Relaxed structures from a DFT study of the reaction Si2H5* → SiH2* + SiH3* (decomposition of an adsorbed fragment; the group's SiH3 moves to a surface Ge atom that is three or more bonds from its site, and its Si atom bonds to a surface Ge atom that is two bonds from its site) at the two atoms of one dimer (Ge-Si2H5 and Ge-H) on otherwise clean Ge(001)-2×1

They can include metastable forms and reference structures, such as a clean host or a free molecule. Learned potentials proposed many of the starting structures, and made any amorphous part.

A slab (Ge112H38Si2), relaxed in r2SCAN+rVV10 with the first 64 atoms held:
152
Lattice="16.001 0 0 0 16.001 0 0 0 25" pbc="T T F"
H 2 0.829 6
H 6 0.829 6
H 10.001 0.829 6
H 14.001 0.829 6
H 2 3.171 6
H 6 3.171 6
H 10.001 3.171 6
H 14.001 3.171 6
H 2 4.829 6
H 6 4.829 6
H 10.001 4.829 6
H 14.001 4.829 6
H 2 7.171 6
H 6 7.171 6
H 10.001 7.171 6
H 14.001 7.171 6
H 2 8.83 6
H 6 8.83 6
H 10.001 8.83 6
H 14.001 8.83 6
H 2 11.172 6
H 6 11.172 6
H 10.001 11.172 6
H 14.001 11.172 6
H 2 12.83 6
H 6 12.83 6
H 10.001 12.83 6
H 14.001 12.83 6
H 2 15.172 6
H 6 15.172 6
H 10.001 15.172 6
H 14.001 15.172 6
Ge 2 2 7
Ge 6 2 7
Ge 10.001 2 7
Ge 14.001 2 7
Ge 2 6 7
Ge 6 6 7
Ge 10.001 6 7
Ge 14.001 6 7
Ge 2 10.001 7
Ge 6 10.001 7
Ge 10.001 10.001 7
Ge 14.001 10.001 7
Ge 2 14.001 7
Ge 6 14.001 7
Ge 10.001 14.001 7
Ge 14.001 14.001 7
Ge 0 2 8.414
Ge 4 2 8.414
Ge 8.001 2 8.414
Ge 12.001 2 8.414
Ge 0 6 8.414
Ge 4 6 8.414
Ge 8.001 6 8.414
Ge 12.001 6 8.414
Ge 0 10.001 8.414
Ge 4 10.001 8.414
Ge 8.001 10.001 8.414
Ge 12.001 10.001 8.414
Ge 0 14.001 8.414
Ge 4 14.001 8.414
Ge 8.001 14.001 8.414
Ge 12.001 14.001 8.414
Ge 4.033 -0.001 9.832
Ge 7.97 0.001 9.835
Ge 12.043 0 9.817
Ge 15.955 -0.001 9.818
Ge 4.045 4.001 9.818
Ge 7.962 3.999 9.816
Ge 12.036 3.997 9.83
Ge 15.971 3.999 9.831
Ge 4.033 8 9.832
Ge 7.961 8.001 9.828
Ge 12.031 8.001 9.814
Ge 15.956 8 9.815
Ge 4.046 12 9.817
Ge 7.963 12.003 9.815
Ge 12.037 12.003 9.829
Ge 15.971 12.003 9.83
Ge 2.017 4.001 11.146
Ge 9.991 4.002 11.143
Ge 1.98 8 11.14
Ge 10.007 8.002 11.143
Ge 2.018 12.002 11.145
Ge 9.992 12 11.14
Ge 1.981 15.998 11.143
Ge 10.021 0.002 11.153
Ge 5.999 0 11.34
Ge 13.997 -0.001 11.324
Ge 6.005 4.005 11.32
Ge 14.003 3.997 11.337
Ge 5.998 8 11.343
Ge 13.99 8.001 11.31
Ge 6.005 11.997 11.317
Ge 14.004 12.005 11.337
Ge 1.996 1.997 12.53
Ge 9.993 2.006 12.54
Ge 2 6.002 12.532
Ge 9.963 5.996 12.513
Ge 1.997 10 12.527
Ge 9.963 10.008 12.513
Ge 2 14.001 12.537
Ge 9.996 13.997 12.534
Ge 5.995 2.008 12.787
Ge 13.998 1.996 12.796
Ge 6.014 5.993 12.797
Ge 14.018 6.01 12.781
Ge 6.013 10.009 12.792
Ge 14.02 9.993 12.782
Ge 5.995 13.993 12.786
Ge 14.001 14.004 12.798
Ge 0.086 1.863 14.128
Ge 11.909 1.858 14.137
Ge 3.908 2.128 14.124
Ge 8.075 2.134 14.133
Ge 3.913 5.864 14.106
Ge 8.115 5.911 14.114
Ge 11.897 6.03 14.069
Ge 0.096 6.14 14.14
Ge 0.099 9.857 14.141
Ge 11.898 9.975 14.07
Ge 3.911 10.132 14.096
Ge 8.111 10.096 14.11
Ge 3.915 13.862 14.131
Ge 8.079 13.869 14.125
Ge 0.089 14.128 14.133
Ge 11.909 14.145 14.135
Ge 8.971 0.001 14.915
Ge 0.982 3.997 14.903
Ge 10.954 3.953 14.938
Ge 3.062 7.998 14.945
Ge 0.99 11.995 14.914
Ge 10.953 12.051 14.936
Ge 3.021 15.996 14.915
Ge 8.646 8.006 15.303
Ge 11.147 8.004 15.332
Ge 11.361 0 15.748
Ge 3.368 4.004 15.728
Ge 8.571 4.023 15.735
Ge 3.382 11.981 15.734
Ge 8.569 11.984 15.729
Ge 0.629 15.998 15.746
Ge 0.64 7.998 15.778
H 11.726 8.005 16.758
H 4.773 8.337 16.796
H 5.433 6.04 17.065
Si 5.604 7.403 17.631
Si 7.866 8.002 17.554
H 8.073 9.337 18.176
H 8.615 6.991 18.35
H 5.051 7.428 19.009

A slab (Ge112H38Si2), relaxed in r2SCAN+rVV10 with the first 64 atoms held:
152
Lattice="16.001 0 0 0 16.001 0 0 0 25" pbc="T T F"
H 2 0.829 6
H 6 0.829 6
H 10.001 0.829 6
H 14.001 0.829 6
H 2 3.171 6
H 6 3.171 6
H 10.001 3.171 6
H 14.001 3.171 6
H 2 4.829 6
H 6 4.829 6
H 10.001 4.829 6
H 14.001 4.829 6
H 2 7.171 6
H 6 7.171 6
H 10.001 7.171 6
H 14.001 7.171 6
H 2 8.83 6
H 6 8.83 6
H 10.001 8.83 6
H 14.001 8.83 6
H 2 11.172 6
H 6 11.172 6
H 10.001 11.172 6
H 14.001 11.172 6
H 2 12.83 6
H 6 12.83 6
H 10.001 12.83 6
H 14.001 12.83 6
H 2 15.172 6
H 6 15.172 6
H 10.001 15.172 6
H 14.001 15.172 6
Ge 2 2 7
Ge 6 2 7
Ge 10.001 2 7
Ge 14.001 2 7
Ge 2 6 7
Ge 6 6 7
Ge 10.001 6 7
Ge 14.001 6 7
Ge 2 10.001 7
Ge 6 10.001 7
Ge 10.001 10.001 7
Ge 14.001 10.001 7
Ge 2 14.001 7
Ge 6 14.001 7
Ge 10.001 14.001 7
Ge 14.001 14.001 7
Ge 0 2 8.414
Ge 4 2 8.414
Ge 8.001 2 8.414
Ge 12.001 2 8.414
Ge 0 6 8.414
Ge 4 6 8.414
Ge 8.001 6 8.414
Ge 12.001 6 8.414
Ge 0 10.001 8.414
Ge 4 10.001 8.414
Ge 8.001 10.001 8.414
Ge 12.001 10.001 8.414
Ge 0 14.001 8.414
Ge 4 14.001 8.414
Ge 8.001 14.001 8.414
Ge 12.001 14.001 8.414
Ge 4.032 -0.001 9.832
Ge 7.969 0 9.835
Ge 12.041 0 9.818
Ge 15.955 0 9.819
Ge 4.049 4.001 9.817
Ge 7.962 3.999 9.816
Ge 12.037 3.996 9.826
Ge 15.974 4 9.832
Ge 4.034 8 9.833
Ge 7.96 8.001 9.829
Ge 12.03 8.001 9.812
Ge 15.956 8 9.816
Ge 4.048 12 9.817
Ge 7.961 12.002 9.816
Ge 12.034 12.004 9.828
Ge 15.972 12.002 9.831
Ge 1.98 0 11.144
Ge 2.023 4.001 11.146
Ge 9.994 3.997 11.138
Ge 1.981 7.999 11.143
Ge 10.007 8.001 11.141
Ge 2.021 12.001 11.145
Ge 9.99 11.999 11.142
Ge 10.02 -0.001 11.154
Ge 5.999 -0.001 11.34
Ge 13.995 0.001 11.324
Ge 6.005 4.006 11.321
Ge 14.002 3.995 11.334
Ge 5.997 8.001 11.346
Ge 13.989 8 11.308
Ge 6.005 11.995 11.322
Ge 14.001 12.008 11.333
Ge 1.998 2 12.534
Ge 9.993 2.005 12.539
Ge 2.002 6.002 12.537
Ge 9.969 5.991 12.503
Ge 1.996 9.999 12.532
Ge 9.958 10.006 12.512
Ge 1.997 14.001 12.535
Ge 9.993 13.995 12.538
Ge 5.994 2.007 12.785
Ge 13.997 1.997 12.797
Ge 6.017 5.994 12.8
Ge 14.011 6.006 12.776
Ge 6.013 10.007 12.801
Ge 14.011 9.996 12.774
Ge 5.997 13.993 12.788
Ge 13.996 14.006 12.796
Ge 0.086 1.867 14.13
Ge 11.907 1.86 14.137
Ge 3.911 2.134 14.128
Ge 8.074 2.132 14.129
Ge 3.922 5.87 14.127
Ge 8.126 5.914 14.103
Ge 11.895 6.029 14.068
Ge 0.087 6.132 14.131
Ge 0.086 9.867 14.131
Ge 11.895 9.976 14.064
Ge 3.914 10.132 14.121
Ge 8.114 10.091 14.118
Ge 3.912 13.869 14.127
Ge 8.079 13.865 14.132
Ge 0.084 14.134 14.129
Ge 11.907 14.146 14.136
Ge 3.019 0.001 14.914
Ge 8.971 0 14.915
Ge 0.983 3.999 14.916
Ge 10.953 3.954 14.944
Ge 3.023 8 14.915
Ge 0.98 12.001 14.915
Ge 10.951 12.051 14.938
Ge 8.649 7.999 15.309
Ge 11.149 8.006 15.325
Ge 0.628 -0.001 15.745
Ge 11.361 0.003 15.749
Ge 3.375 4.005 15.743
Ge 8.564 4.023 15.726
Ge 0.627 8 15.746
Ge 3.371 11.997 15.739
Ge 8.572 11.978 15.738
H 11.741 8.009 16.745
H 6.6 7.026 17.51
Si 7.857 7.824 17.551
H 7.53 9.172 18.092
H 10.171 5.736 18.158
Si 9.455 6.796 18.916
H 10.451 7.81 19.351
H 8.835 6.186 20.121

A slab (Ge112H38Si2), relaxed in r2SCAN+rVV10 with the first 64 atoms held:
152
Lattice="16.001 0 0 0 16.001 0 0 0 25" pbc="T T F"
H 2 0.829 6
H 6 0.829 6
H 10.001 0.829 6
H 14.001 0.829 6
H 2 3.171 6
H 6 3.171 6
H 10.001 3.171 6
H 14.001 3.171 6
H 2 4.829 6
H 6 4.829 6
H 10.001 4.829 6
H 14.001 4.829 6
H 2 7.171 6
H 6 7.171 6
H 10.001 7.171 6
H 14.001 7.171 6
H 2 8.83 6
H 6 8.83 6
H 10.001 8.83 6
H 14.001 8.83 6
H 2 11.172 6
H 6 11.172 6
H 10.001 11.172 6
H 14.001 11.172 6
H 2 12.83 6
H 6 12.83 6
H 10.001 12.83 6
H 14.001 12.83 6
H 2 15.172 6
H 6 15.172 6
H 10.001 15.172 6
H 14.001 15.172 6
Ge 2 2 7
Ge 6 2 7
Ge 10.001 2 7
Ge 14.001 2 7
Ge 2 6 7
Ge 6 6 7
Ge 10.001 6 7
Ge 14.001 6 7
Ge 2 10.001 7
Ge 6 10.001 7
Ge 10.001 10.001 7
Ge 14.001 10.001 7
Ge 2 14.001 7
Ge 6 14.001 7
Ge 10.001 14.001 7
Ge 14.001 14.001 7
Ge 0 2 8.414
Ge 4 2 8.414
Ge 8.001 2 8.414
Ge 12.001 2 8.414
Ge 0 6 8.414
Ge 4 6 8.414
Ge 8.001 6 8.414
Ge 12.001 6 8.414
Ge 0 10.001 8.414
Ge 4 10.001 8.414
Ge 8.001 10.001 8.414
Ge 12.001 10.001 8.414
Ge 0 14.001 8.414
Ge 4 14.001 8.414
Ge 8.001 14.001 8.414
Ge 12.001 14.001 8.414
Ge 4.022 0 9.832
Ge 7.967 0.002 9.834
Ge 15.941 -0.002 9.822
Ge 4.053 4.001 9.821
Ge 7.966 3.999 9.819
Ge 12.036 3.998 9.829
Ge 15.974 3.999 9.83
Ge 4.026 7.998 9.829
Ge 7.963 7.999 9.826
Ge 12.035 7.998 9.81
Ge 15.952 8.002 9.818
Ge 4.044 12.003 9.814
Ge 7.977 12.001 9.81
Ge 12.052 12.007 9.823
Ge 15.969 12.002 9.831
Ge 12.026 15.999 9.826
Ge 2.024 4.001 11.145
Ge 9.993 4.003 11.149
Ge 1.978 8.001 11.146
Ge 10.009 7.993 11.136
Ge 2.02 12.001 11.143
Ge 10.007 12.013 11.128
Ge 1.97 15.999 11.145
Ge 10 15.992 11.174
Ge 5.995 0.01 11.334
Ge 6.013 4.007 11.33
Ge 14.006 3.993 11.333
Ge 5.993 7.988 11.331
Ge 13.987 8.011 11.315
Ge 6.014 12.001 11.299
Ge 14.011 12.009 11.344
Ge 13.982 15.987 11.333
Ge 1.999 2 12.533
Ge 10 2.008 12.55
Ge 2.002 6.001 12.537
Ge 9.971 5.998 12.52
Ge 2.005 10.003 12.535
Ge 10.075 10.009 12.471
Ge 1.99 13.998 12.536
Ge 10.049 13.982 12.555
Ge 6.001 2.007 12.8
Ge 14 1.992 12.791
Ge 6.019 5.999 12.812
Ge 14.013 6.006 12.768
Ge 5.983 10.01 12.759
Ge 13.989 9.998 12.792
Ge 5.972 13.993 12.769
Ge 13.954 14.002 12.822
Ge 8.135 9.96 13.965
Ge 11.922 1.85 14.147
Ge 0.086 1.869 14.129
Ge 3.91 2.137 14.131
Ge 8.086 2.153 14.148
Ge 3.919 5.871 14.128
Ge 8.127 5.905 14.131
Ge 11.909 6.036 14.07
Ge 0.085 6.135 14.13
Ge 0.082 9.873 14.118
Ge 3.918 10.137 14.137
Ge 11.894 10.12 14.11
Ge 3.902 13.872 14.132
Ge 8.056 13.997 14.123
Ge 0.065 14.136 14.119
Ge 11.871 13.966 14.189
Ge 3.012 0.006 14.915
Ge 9.073 0.059 14.941
Ge 0.979 4.001 14.915
Ge 10.977 3.956 14.944
Ge 3.02 8.001 14.914
Ge 0.964 12.009 14.905
Ge 9.09 11.96 15.034
Ge 8.748 7.994 15.296
Ge 11.248 8.06 15.295
Ge 3.371 4.007 15.744
Ge 0.628 8.01 15.738
Ge 3.353 12.007 15.744
Ge 11.438 15.942 15.715
Ge 0.622 15.996 15.738
Ge 8.592 4.03 15.753
Ge 11.521 12.001 15.75
H 6.062 10.956 16.686
H 11.748 8.002 16.751
H 8.358 11.59 16.936
Si 7.88 8.451 17.471
Si 7.256 10.71 17.535
H 6.626 7.686 17.72
H 8.842 8.157 18.566
H 7.03 11.271 18.892

A slab (Ge112H40Si2), relaxed in r2SCAN+rVV10 with the first 64 atoms held:
154
Lattice="16.001 0 0 0 16.001 0 0 0 25" pbc="T T F"
H 2 0.829 6
H 6 0.829 6
H 10.001 0.829 6
H 14.001 0.829 6
H 2 3.171 6
H 6 3.171 6
H 10.001 3.171 6
H 14.001 3.171 6
H 2 4.829 6
H 6 4.829 6
H 10.001 4.829 6
H 14.001 4.829 6
H 2 7.171 6
H 6 7.171 6
H 10.001 7.171 6
H 14.001 7.171 6
H 2 8.83 6
H 6 8.83 6
H 10.001 8.83 6
H 14.001 8.83 6
H 2 11.172 6
H 6 11.172 6
H 10.001 11.172 6
H 14.001 11.172 6
H 2 12.83 6
H 6 12.83 6
H 10.001 12.83 6
H 14.001 12.83 6
H 2 15.172 6
H 6 15.172 6
H 10.001 15.172 6
H 14.001 15.172 6
Ge 2 2 7
Ge 6 2 7
Ge 10.001 2 7
Ge 14.001 2 7
Ge 2 6 7
Ge 6 6 7
Ge 10.001 6 7
Ge 14.001 6 7
Ge 2 10.001 7
Ge 6 10.001 7
Ge 10.001 10.001 7
Ge 14.001 10.001 7
Ge 2 14.001 7
Ge 6 14.001 7
Ge 10.001 14.001 7
Ge 14.001 14.001 7
Ge 0 2 8.414
Ge 4 2 8.414
Ge 8.001 2 8.414
Ge 12.001 2 8.414
Ge 0 6 8.414
Ge 4 6 8.414
Ge 8.001 6 8.414
Ge 12.001 6 8.414
Ge 0 10.001 8.414
Ge 4 10.001 8.414
Ge 8.001 10.001 8.414
Ge 12.001 10.001 8.414
Ge 0 14.001 8.414
Ge 4 14.001 8.414
Ge 8.001 14.001 8.414
Ge 12.001 14.001 8.414
Ge 15.934 0 9.829
Ge 4.048 4.003 9.829
Ge 7.976 4.004 9.827
Ge 12.025 4.006 9.846
Ge 15.959 3.997 9.83
Ge 4.022 7.993 9.816
Ge 7.957 7.997 9.817
Ge 12.046 7.982 9.803
Ge 15.966 7.997 9.816
Ge 4.042 12.009 9.811
Ge 7.974 12.003 9.809
Ge 12.063 12.019 9.807
Ge 15.982 12.008 9.824
Ge 4.019 15.997 9.841
Ge 7.962 15.997 9.833
Ge 12.012 15.994 9.841
Ge 2.007 4.001 11.14
Ge 1.989 8.002 11.145
Ge 10.009 7.956 11.101
Ge 2.021 11.999 11.146
Ge 10.023 12.039 11.098
Ge 1.964 0.002 11.157
Ge 9.984 4.019 11.195
Ge 9.975 15.977 11.193
Ge 6.026 4.017 11.336
Ge 5.984 7.989 11.31
Ge 14.005 7.984 11.31
Ge 6.007 12.005 11.298
Ge 14.023 12.023 11.325
Ge 6.001 15.986 11.344
Ge 13.975 0.004 11.352
Ge 14 3.991 11.353
Ge 10.136 9.998 12.341
Ge 2.002 2.008 12.541
Ge 10.059 1.997 12.549
Ge 2.026 5.993 12.509
Ge 2.07 10.006 12.518
Ge 1.996 13.996 12.543
Ge 9.989 6.029 12.596
Ge 9.992 13.965 12.589
Ge 5.979 10.003 12.725
Ge 14.036 9.998 12.737
Ge 5.984 2.003 12.78
Ge 13.965 2 12.838
Ge 5.979 6.015 12.821
Ge 13.964 6.005 12.805
Ge 6.001 13.976 12.81
Ge 13.974 14.001 12.823
Ge 8.206 10.004 13.732
Ge 11.928 10 14.002
Ge 0.082 1.863 14.137
Ge 8.08 2.008 14.12
Ge 3.914 2.133 14.142
Ge 3.868 5.915 14.112
Ge 0.098 6.032 14.075
Ge 0.128 9.98 14.063
Ge 3.922 10.087 14.125
Ge 3.912 13.865 14.138
Ge 0.079 14.147 14.145
Ge 11.876 2.001 14.201
Ge 11.867 5.937 14.166
Ge 8.051 6.134 14.232
Ge 8.068 13.871 14.224
Ge 11.867 14.068 14.161
Ge 1.045 3.955 14.943
Ge 1.058 12.057 14.941
Ge 3.019 15.998 14.925
Ge 9.128 4.052 14.99
Ge 9.127 15.965 14.989
Ge 0.861 8.007 15.33
Ge 3.361 7.999 15.317
Ge 11.282 8.043 15.306
Ge 11.29 11.963 15.303
Ge 8.79 8.264 15.357
Ge 8.8 11.741 15.356
Ge 11.488 0.015 15.719
Ge 3.431 4.028 15.738
Ge 11.491 3.987 15.722
Ge 3.443 11.977 15.741
Ge 0.631 0.007 15.75
H 11.816 11.866 16.747
H 0.275 8.017 16.754
H 11.809 8.139 16.75
H 6.499 10.025 16.763
Si 7.986 10.007 16.884
H 5.534 7.448 17.588
Si 4.111 7.882 17.573
H 4.003 9.203 18.242
H 3.301 6.888 18.322
H 8.341 10.003 18.332

A slab (Ge112H38Si2), relaxed in r2SCAN+rVV10 with the first 64 atoms held:
152
Lattice="16.001 0 0 0 16.001 0 0 0 25" pbc="T T F"
H 2 0.829 6
H 6 0.829 6
H 10.001 0.829 6
H 14.001 0.829 6
H 2 3.171 6
H 6 3.171 6
H 10.001 3.171 6
H 14.001 3.171 6
H 2 4.829 6
H 6 4.829 6
H 10.001 4.829 6
H 14.001 4.829 6
H 2 7.171 6
H 6 7.171 6
H 10.001 7.171 6
H 14.001 7.171 6
H 2 8.83 6
H 6 8.83 6
H 10.001 8.83 6
H 14.001 8.83 6
H 2 11.172 6
H 6 11.172 6
H 10.001 11.172 6
H 14.001 11.172 6
H 2 12.83 6
H 6 12.83 6
H 10.001 12.83 6
H 14.001 12.83 6
H 2 15.172 6
H 6 15.172 6
H 10.001 15.172 6
H 14.001 15.172 6
Ge 2 2 7
Ge 6 2 7
Ge 10.001 2 7
Ge 14.001 2 7
Ge 2 6 7
Ge 6 6 7
Ge 10.001 6 7
Ge 14.001 6 7
Ge 2 10.001 7
Ge 6 10.001 7
Ge 10.001 10.001 7
Ge 14.001 10.001 7
Ge 2 14.001 7
Ge 6 14.001 7
Ge 10.001 14.001 7
Ge 14.001 14.001 7
Ge 0 2 8.414
Ge 4 2 8.414
Ge 8.001 2 8.414
Ge 12.001 2 8.414
Ge 0 6 8.414
Ge 4 6 8.414
Ge 8.001 6 8.414
Ge 12.001 6 8.414
Ge 0 10.001 8.414
Ge 4 10.001 8.414
Ge 8.001 10.001 8.414
Ge 12.001 10.001 8.414
Ge 0 14.001 8.414
Ge 4 14.001 8.414
Ge 8.001 14.001 8.414
Ge 12.001 14.001 8.414
Ge 15.935 0 9.827
Ge 4.046 4.005 9.83
Ge 7.975 4.004 9.824
Ge 12.025 4.006 9.845
Ge 15.96 3.998 9.831
Ge 4.02 7.993 9.817
Ge 7.955 7.997 9.817
Ge 12.045 7.982 9.803
Ge 15.965 7.997 9.817
Ge 4.04 12.008 9.813
Ge 7.972 12.004 9.81
Ge 12.062 12.02 9.809
Ge 15.982 12.007 9.825
Ge 4.021 15.997 9.839
Ge 7.963 15.996 9.836
Ge 12.011 15.993 9.842
Ge 2.005 4.001 11.146
Ge 1.986 8.003 11.149
Ge 10.009 7.952 11.101
Ge 10.022 12.041 11.102
Ge 1.966 0.002 11.152
Ge 9.983 4.018 11.188
Ge 2.018 11.998 11.153
Ge 9.978 15.974 11.202
Ge 13.975 0.008 11.349
Ge 6.027 4.015 11.333
Ge 14 3.99 11.35
Ge 5.981 7.987 11.31
Ge 14.002 7.983 11.309
Ge 6.006 12.007 11.297
Ge 14.022 12.025 11.325
Ge 6 15.988 11.344
Ge 10.131 9.999 12.339
Ge 1.999 2.004 12.541
Ge 10.06 2 12.546
Ge 2.034 6 12.52
Ge 2.08 9.998 12.532
Ge 1.993 14.001 12.54
Ge 9.988 6.023 12.591
Ge 9.982 13.954 12.613
Ge 5.979 10.004 12.721
Ge 14.031 9.998 12.735
Ge 5.983 2.004 12.78
Ge 13.965 2.001 12.835
Ge 5.984 6.011 12.818
Ge 13.957 6.004 12.801
Ge 5.996 13.978 12.811
Ge 13.982 14.006 12.82
Ge 8.201 9.995 13.73
Ge 11.931 10.013 14.006
Ge 0.081 1.86 14.135
Ge 8.081 2.005 14.117
Ge 3.911 2.133 14.14
Ge 3.88 5.907 14.117
Ge 0.083 6.037 14.083
Ge 0.114 9.971 14.072
Ge 3.936 10.094 14.135
Ge 3.906 13.865 14.135
Ge 0.082 14.149 14.143
Ge 11.878 2.009 14.196
Ge 11.864 5.935 14.162
Ge 8.054 6.129 14.228
Ge 11.886 14.086 14.168
Ge 8.047 13.863 14.25
Ge 3.015 -0.001 14.925
Ge 1.037 3.956 14.935
Ge 1.048 12.052 14.932
Ge 9.131 4.048 14.99
Ge 9.124 15.957 14.979
Ge 3.393 7.998 15.32
Ge 11.284 8.044 15.297
Ge 11.306 11.977 15.331
Ge 0.865 8.005 15.352
Ge 8.791 8.258 15.355
Ge 8.803 11.731 15.36
Ge 11.482 0.03 15.715
Ge 3.421 4.023 15.739
Ge 11.496 3.99 15.723
Ge 3.432 11.983 15.742
Ge 0.627 0.007 15.753
H 11.812 8.129 16.741
H 6.493 10.012 16.748
Si 7.979 9.994 16.881
H 5.589 7.426 17.558
Si 4.167 7.865 17.568
H 4.074 9.182 18.247
H 3.366 6.867 18.322
H 8.321 9.985 18.332

A slab (Ge112H38Si2), relaxed in r2SCAN+rVV10 with the first 64 atoms held:
152
Lattice="16.001 0 0 0 16.001 0 0 0 25" pbc="T T F"
H 2 0.829 6
H 6 0.829 6
H 10.001 0.829 6
H 14.001 0.829 6
H 2 3.171 6
H 6 3.171 6
H 10.001 3.171 6
H 14.001 3.171 6
H 2 4.829 6
H 6 4.829 6
H 10.001 4.829 6
H 14.001 4.829 6
H 2 7.171 6
H 6 7.171 6
H 10.001 7.171 6
H 14.001 7.171 6
H 2 8.83 6
H 6 8.83 6
H 10.001 8.83 6
H 14.001 8.83 6
H 2 11.172 6
H 6 11.172 6
H 10.001 11.172 6
H 14.001 11.172 6
H 2 12.83 6
H 6 12.83 6
H 10.001 12.83 6
H 14.001 12.83 6
H 2 15.172 6
H 6 15.172 6
H 10.001 15.172 6
H 14.001 15.172 6
Ge 2 2 7
Ge 6 2 7
Ge 10.001 2 7
Ge 14.001 2 7
Ge 2 6 7
Ge 6 6 7
Ge 10.001 6 7
Ge 14.001 6 7
Ge 2 10.001 7
Ge 6 10.001 7
Ge 10.001 10.001 7
Ge 14.001 10.001 7
Ge 2 14.001 7
Ge 6 14.001 7
Ge 10.001 14.001 7
Ge 14.001 14.001 7
Ge 0 2 8.414
Ge 4 2 8.414
Ge 8.001 2 8.414
Ge 12.001 2 8.414
Ge 0 6 8.414
Ge 4 6 8.414
Ge 8.001 6 8.414
Ge 12.001 6 8.414
Ge 0 10.001 8.414
Ge 4 10.001 8.414
Ge 8.001 10.001 8.414
Ge 12.001 10.001 8.414
Ge 0 14.001 8.414
Ge 4 14.001 8.414
Ge 8.001 14.001 8.414
Ge 12.001 14.001 8.414
Ge 4.029 0.005 9.836
Ge 7.952 -0.001 9.843
Ge 11.995 0.008 9.841
Ge 15.941 0.005 9.821
Ge 4.057 3.992 9.813
Ge 7.992 3.991 9.822
Ge 12.076 3.983 9.811
Ge 15.987 4 9.829
Ge 4.017 8.006 9.815
Ge 7.963 8.009 9.825
Ge 12.054 8.017 9.798
Ge 15.957 8 9.817
Ge 4.054 11.998 9.829
Ge 7.957 11.999 9.818
Ge 12.02 11.992 9.838
Ge 15.973 12 9.827
Ge 1.97 0.005 11.142
Ge 10.051 3.943 11.119
Ge 2.036 4.003 11.145
Ge 1.98 7.996 11.146
Ge 10.034 8.012 11.109
Ge 2.017 12.003 11.147
Ge 9.969 0.037 11.216
Ge 9.971 11.97 11.169
Ge 13.967 0.031 11.32
Ge 6.016 3.974 11.304
Ge 14.03 4.005 11.332
Ge 5.974 8.008 11.303
Ge 13.995 7.983 11.313
Ge 6.017 12.001 11.347
Ge 13.999 11.995 11.325
Ge 5.987 0.023 11.36
Ge 10.141 5.98 12.369
Ge 1.987 2.002 12.534
Ge 2.024 6 12.544
Ge 1.986 10 12.53
Ge 1.99 14.006 12.532
Ge 9.912 13.976 12.533
Ge 9.913 9.97 12.567
Ge 9.92 2.034 12.653
Ge 5.995 5.991 12.704
Ge 6.024 2.026 12.85
Ge 13.97 2.015 12.813
Ge 13.994 6.002 12.796
Ge 5.976 9.98 12.803
Ge 14.013 9.985 12.771
Ge 5.985 14.012 12.802
Ge 14.028 14.015 12.751
Ge 8.198 5.978 13.739
Ge 0.073 1.878 14.129
Ge 3.902 2.138 14.127
Ge 3.956 5.864 14.133
Ge 11.882 5.876 14.078
Ge 0.091 6.124 14.116
Ge 0.083 9.855 14.137
Ge 11.899 9.908 14.077
Ge 3.89 10.125 14.126
Ge 3.896 13.879 14.13
Ge 0.082 14.137 14.134
Ge 8.064 14.135 14.144
Ge 11.929 14.098 14.072
Ge 11.898 2.248 14.188
Ge 8.038 9.893 14.196
Ge 8.065 2.057 14.307
Ge 3.002 0.012 14.919
Ge 10.892 0.162 14.934
Ge 0.989 4.002 14.918
Ge 3.025 7.983 14.914
Ge 0.969 11.997 14.91
Ge 11.056 12.015 14.929
Ge 11.196 7.889 15.302
Ge 8.587 12.024 15.335
Ge 8.825 4.247 15.368
Ge 8.699 7.752 15.359
Ge 0.609 0.01 15.746
Ge 3.382 4.001 15.746
Ge 0.63 7.979 15.743
Ge 3.358 12.002 15.738
Ge 8.543 0.024 15.759
Ge 11.371 4.119 15.793
H 11.762 7.957 16.732
H 6.432 6.015 16.759
Si 7.921 5.973 16.868
Si 8.181 11.944 17.679
H 6.712 12.002 17.892
H 8.705 10.66 18.211
H 8.277 6.039 18.315
H 8.833 13.077 18.378
